Calculated properties

fluorinated m-HfO2(001) with 7.6 bridging F/nm², surface Hf atom (bonded to 4 O and 2 F, and to N of the adsorbate; 0.9 Å below the adsorbate-free surface's top heavy atom; one of 2 alike) beside intact adsorbed HfCp(NMe2)3, areal coverage of 0.95 per square nanometer by r2SCAN ΔSCF on r2SCAN+rVV10 geometries (remark: its lab check passed, but had no case like this; one of several forms of this termination; the surface is metastable, as it has a lower form; its calibration, in a metal, may not carry over; less sure for a transition metal in a compound) → Hf 4f7/2 binding energy (referenced to the vacuum level of the adsorbate-free surface, calibrated to one measured line) 22.51 eV